DFT results

1. amorphous SiO2 with 4.1 OH/nm², reaction O-[C3H9Si]* + HfCp(NMe2)3 → O-Hf(C5H5)(NMe2)2* + [C3H9Si]NMe2 (HfCp(NMe2)3 = (cyclopentadienyl)tris(dimethylamido)hafnium) at a full inhibitor layer of (dimethylamino)trimethylsilane (bound by SiMe3(NMe2) + H* → SiC3H9* + C2H7N; 2.8 per nm²), 10 Pa gas pressure, 1.45 nm² cell: transition-state theory on r2SCAN+rVV10 (remark: not checked against measurements; an unconfirmed saddle; one patch of a glass that a learned potential made; the slab has a lower form; with estimated vibrations) log10 of the pre-exponential factor for the reaction from the adsorbed state in s⁻¹ at 250 °C 10.2, decadic logarithm of the rate coefficient in s⁻¹ for reaction out of the adsorbed state at 250 °C -16.3
2. amorphous Si3N4 with 4.3 NH2 and 4.3 NH per nm², reaction N-H* + Mo(C6H6)2 → N-Mo(C6H6)(C6H6·H)*, 1.16 nm² cell, gas at 10 Pa: transition-state theory on r2SCAN+rVV10 (remark: this method missed its lab check on sticking probabilities; a lower path may exist; an approximate top, which may be no true saddle; its edge-sharing tetrahedra may be unusually reactive; one patch of a glass that a learned potential made; the slab has a lower form) log10 of the pre-exponential factor for the reaction from the adsorbed state in s⁻¹ at 250 °C 11.7, decadic logarithm of the rate coefficient in s⁻¹ for reaction out of the adsorbed state at 250 °C -4.7
3. clean Mo(110), reaction Mo(NMe2)4 → C8H23MoN4* + H* (by C-H scission; Mo(NMe2)4 = tetrakis(dimethylamido)molybdenum) at a full inhibitor layer of aniline (bound by aniline → C6H6N* + ½ H2; 2.6 per nm²), 10 Pa gas pressure, 1.54 nm² cell: transition-state theory on r2SCAN+rVV10 (remark: not checked against measurements; an unconfirmed saddle; the inhibitors move aside, over an unknown barrier; with estimated vibrations) log10 of the pre-exponential factor for the reaction from the adsorbed state in s⁻¹ at 250 °C 9.4, decadic logarithm of the rate coefficient in s⁻¹ for reaction out of the adsorbed state at 250 °C -9.1
4. clean Pt(111), reaction [C2H5O]* + Ru(tmm)(CO)3 → [C2H5O]Ru(tmm)(CO)2* + CO (Ru(tmm)(CO)3 = tricarbonyl(trimethylenemethane)ruthenium) at a full inhibitor layer of ethanol (bound by EtOH → C2H5O* + ½ H2; 4.2 per nm²), less one molecule per cell,, 10 Pa gas pressure, 1.67 nm² cell: transition-state theory on r2SCAN+rVV10 (remark: not checked against measurements; with estimated vibrations) log10 of the pre-exponential factor for the reaction from the adsorbed state in s⁻¹ at 250 °C 11.8, decadic logarithm of the rate coefficient in s⁻¹ for reaction out of the adsorbed state at 250 °C -4.1
5. amorphous Al2O3 with 7.2 OH per nm², reaction O-H* + MoO2Cl2 → O-MoO2Cl* + HCl at a full inhibitor layer of phenol (bound by phenol + OH* → C6H5O* + H2O; 3.6 per nm²), 1.11 nm² cell, gas at 10 Pa: transition-state theory on r2SCAN+rVV10 (remark: not checked against measurements; an unconfirmed saddle; one patch of a glass that a learned potential made; the slab has a lower form; with estimated vibrations) log10 of the pre-exponential factor for the reaction from the adsorbed state in s⁻¹ at 400 °C 11.4, decadic logarithm of the rate coefficient in s⁻¹ for reaction out of the adsorbed state at 400 °C 5.6
6. clean W(110), reaction Hf(NMe2)4 → Hf(NMe2)3* + NMe2* (Hf(NMe2)4 = tetrakis(dimethylamido)hafnium) at a full inhibitor layer of N,N-dimethylaniline (bound by PhNMe2 → C8H10N* + ½ H2; 2.0 per nm²), 10 Pa gas pressure, 1.48 nm² cell: transition-state theory on r2SCAN+rVV10 (remark: not checked against measurements; from a constrained structure, not a true saddle; with estimated vibrations) log10 of the pre-exponential factor for the reaction from the adsorbed state in s⁻¹ at 250 °C 8.2, decadic logarithm of the rate coefficient in s⁻¹ for reaction out of the adsorbed state at 250 °C -18.2
7. amorphous MoO3 with 4.1 OH/nm² (model of the native oxide on Mo), reaction Hf(NMe2)4 → Hf(NMe2)3* + NMe2* (Hf(NMe2)4 = tetrakis(dimethylamido)hafnium) at a full inhibitor layer of butanethiol (bound by BuSH + OH* → C4H9S* + H2O; 4.1 per nm²), less one molecule per cell,, 10 Pa gas pressure, 1.46 nm² cell: transition-state theory on r2SCAN+rVV10 (remark: not checked against measurements; from a constrained structure, not a true saddle; one patch of a glass that a learned potential made; with estimated vibrations) log10 of the pre-exponential factor for the reaction from the adsorbed state in s⁻¹ at 250 °C 9.9, decadic logarithm of the rate coefficient in s⁻¹ for reaction out of the adsorbed state at 250 °C 7.3
8. amorphous WO3 with 4.1 OH per nm² (a model of tungsten's native oxide), carrying the product of O-H* + MoO2Cl2 → O-MoO2Cl* + HCl, reaction MoO2Cl* + H2 → (MoO2Cl·H2)* (with its H-H bond parted), 1.46 nm² cell, gas at 10 Pa: transition-state theory on r2SCAN+rVV10 (remark: not checked against measurements; a spin crossing wasn't calculated; one patch of a glass that a learned potential made; the path was followed in a higher electronic state; the precursor's own reaction is doubtful; with estimated vibrations) log10 of the pre-exponential factor for the reaction from the adsorbed state in s⁻¹ at 250 °C 9.4, decadic logarithm of the rate coefficient in s⁻¹ for reaction out of the adsorbed state at 250 °C -6.8
9. clean Cu(111), reaction [C5H7O2]* + Ru(tmm)(CO)3 → [C5H7O2]Ru(tmm)(CO)2* + CO (Ru(tmm)(CO)3 = tricarbonyl(trimethylenemethane)ruthenium) at a full inhibitor layer of acetylacetone (enol) (bound by Hacac → C5H7O2* + ½ H2; 2.7 per nm²), 10 Pa gas pressure, 1.48 nm² cell: transition-state theory on r2SCAN+rVV10 (remark: not checked against measurements; from a constrained structure, not a true saddle; with estimated vibrations) log10 of the pre-exponential factor for the reaction from the adsorbed state in s⁻¹ at 250 °C 13.6, decadic logarithm of the rate coefficient in s⁻¹ for reaction out of the adsorbed state at 250 °C -6.8
10. amorphous HfO2 with 6.7 OH per nm², reaction O-[C3H9Si]* + HfCp2Cl2 → O-Hf(C5H5)2Cl* + [C3H9Si]Cl (HfCp2Cl2 = dichlorobis(cyclopentadienyl)hafnium) at a full inhibitor layer of (dimethylamino)trimethylsilane (bound by SiMe3(NMe2) + H* → SiC3H9* + C2H7N; 2.5 per nm²), 1.19 nm² cell, gas at 10 Pa: transition-state theory on r2SCAN+rVV10 (remark: not checked against measurements; a higher saddle may lie on the way; an unconfirmed saddle; one patch of a glass that a learned potential made; with estimated vibrations) log10 of the pre-exponential factor for the reaction from the adsorbed state in s⁻¹ at 250 °C 13.4, decadic logarithm of the rate coefficient in s⁻¹ for reaction out of the adsorbed state at 250 °C -19.4
11. model of the native oxide film on cobalt, wurtzite CoO(0001) with bridging OH at a surface density of 5.7 nm⁻², reaction H2 → H* + H*, 10 Pa gas pressure, 1.40 nm² cell: transition-state theory on r2SCAN+rVV10 (remark: this method missed its lab check on barriers; with estimated vibrations) log10 of the pre-exponential factor for the reaction from the adsorbed state in s⁻¹ at 250 °C 12.0, decadic logarithm of the rate coefficient in s⁻¹ for reaction out of the adsorbed state at 250 °C 7.4
12. clean Ru(0001), reaction Hf(MeCp)2Me(OMe) → C14H19HfO* + H* (by C-H scission; Hf(MeCp)2Me(OMe) = methoxo(methyl)bis(methylcyclopentadienyl)hafnium) at a full inhibitor layer of butylphosphonic acid (bound by BuPO3H2 → PC4H10O3* + ½ H2; 5.7 per nm²), 10 Pa gas pressure, 1.57 nm² cell: transition-state theory on r2SCAN+rVV10 (remark: not checked against measurements; a surface atom is drawn up, over an unknown barrier; from a constrained structure, not a true saddle; the reference layer relaxed to a lower form; with estimated vibrations) log10 of the pre-exponential factor for the reaction from the adsorbed state in s⁻¹ at 250 °C 10.5, decadic logarithm of the rate coefficient in s⁻¹ for reaction out of the adsorbed state at 250 °C -64.7